Simulation summary

compound; case; theory; remark; energy of mixing from SnSe2 and SnS2 as such sheets [meV/atom]
SnSeS; free-standing 2D crystal; MACE-MPA-0 (machine-learned potential); doubtful: the cell and its end members may not have kept one structure; 0.233